DFT results

1. Sr2CuGaO3S (P4/nmm): r2SCAN+rVV10 lattice thermal conductivity in its best direction at 300 K by the Boltzmann equation in r2SCAN 4.03 W/(m K)
2. LaGeBO5 stillwellite (P31): r2SCAN lattice thermal conductivity in its best direction at 300 K by the Boltzmann equation in r2SCAN 4.83 W/(m K)
3. La2SnO5 (P21/c): r2SCAN lattice thermal conductivity in its best direction at 300 K by the Boltzmann equation in r2SCAN 3.22 W/(m K)
4. monoclinic LaVO4, temperature: 300: r2SCAN lattice thermal conductivity in its best direction at 300 K by the Boltzmann equation in r2SCAN 2.55 W/(m K), mean lattice thermal conductivity with one isotope of each element at 300 K by the Boltzmann equation in r2SCAN 2.21 W/(m K), share of the heat-carrying phonons' scattering that is by four-phonon collisions at 300 K by the Boltzmann equation in r2SCAN 8.4 %, free path beyond which half of the heat is carried at 300 K by the Boltzmann equation in r2SCAN 10.7 nm, lattice thermal conductivity along a at 300 K by the Boltzmann equation in r2SCAN 1.94 W/(m K), lattice thermal conductivity along b at 300 K by the Boltzmann equation in r2SCAN 2.14 W/(m K)
5. Er2Si2O7 (P21/c): r2SCAN lattice thermal conductivity in its best direction at 300 K by the Boltzmann equation in r2SCAN 7.23 W/(m K)
6. Al2SiTe (Pna21), temperature: 300: r2SCAN lattice thermal conductivity in its best direction at 300 K by the Boltzmann equation in r2SCAN 12.53 W/(m K), mean lattice thermal conductivity with one isotope of each element at 300 K by the Boltzmann equation in r2SCAN 12.26 W/(m K), share of the heat-carrying phonons' scattering that is by four-phonon collisions at 300 K by the Boltzmann equation in r2SCAN 6.5 %, free path beyond which half of the heat is carried at 300 K by the Boltzmann equation in r2SCAN 166.0 nm, lattice thermal conductivity along a at 300 K by the Boltzmann equation in r2SCAN 11.26 W/(m K), lattice thermal conductivity along b at 300 K by the Boltzmann equation in r2SCAN 12.53 W/(m K)
7. SrZn2O3 (Cmc21), temperature: 300, grain: 20: r2SCAN lattice thermal conductivity in its best direction at 300 K by the Boltzmann equation in r2SCAN 5.32 W/(m K), mean lattice thermal conductivity with one isotope of each element at 300 K by the Boltzmann equation in r2SCAN 4.47 W/(m K), share of the heat-carrying phonons' scattering that is by four-phonon collisions at 300 K by the Boltzmann equation in r2SCAN 9.3 %, free path beyond which half of the heat is carried at 300 K by the Boltzmann equation in r2SCAN 13.8 nm, lattice thermal conductivity along a at 300 K by the Boltzmann equation in r2SCAN 3.40 W/(m K), lattice thermal conductivity along b at 300 K by the Boltzmann equation in r2SCAN 4.53 W/(m K)
8. Ca4TeSe3 (R3m), temperature: 300: r2SCAN lattice thermal conductivity in its best direction at 300 K by the Boltzmann equation in r2SCAN 3.70 W/(m K), mean lattice thermal conductivity with one isotope of each element at 300 K by the Boltzmann equation in r2SCAN 3.11 W/(m K), share of the heat-carrying phonons' scattering that is by four-phonon collisions at 300 K by the Boltzmann equation in r2SCAN 12.9 %, free path beyond which half of the heat is carried at 300 K by the Boltzmann equation in r2SCAN 16.2 nm, lattice thermal conductivity along a at 300 K by the Boltzmann equation in r2SCAN 3.70 W/(m K), lattice thermal conductivity along b at 300 K by the Boltzmann equation in r2SCAN 3.70 W/(m K)
9. ZnBe3Se4 (R3m): r2SCAN lattice thermal conductivity in its best direction at 300 K by the Boltzmann equation in r2SCAN 31.85 W/(m K), rise in the lattice thermal conductivity in r2SCAN at 300 K with one isotope of each element 18.0 %
10. Mg3ZnTe4 (I-42m): r2SCAN lattice thermal conductivity in its best direction at 300 K by the Boltzmann equation in r2SCAN 12.45 W/(m K)
11. kesterite Ag2ZnGeS4 (I-4): r2SCAN lattice thermal conductivity in its best direction at 300 K by the Boltzmann equation in r2SCAN 0.81 W/(m K)
12. Sr3Al2N4 (Pnna): r2SCAN lattice thermal conductivity in its best direction at 300 K by the Boltzmann equation in r2SCAN 5.84 W/(m K)
13. Cd2ZnTe3 (Cc): r2SCAN+rVV10 lattice thermal conductivity in its best direction at 300 K by the Boltzmann equation in r2SCAN 4.31 W/(m K)
14. Mg2ZnBN3 (P63/mmc): r2SCAN lattice thermal conductivity in its best direction at 300 K by the Boltzmann equation in r2SCAN 38.31 W/(m K)
15. jervisite (NaScSi2O6): r2SCAN lattice thermal conductivity in its best direction at 300 K by the Boltzmann equation in r2SCAN 6.61 W/(m K)
16. Na3VO4 (I-42m): r2SCAN lattice thermal conductivity in its best direction at 300 K by the Boltzmann equation in r2SCAN 5.25 W/(m K)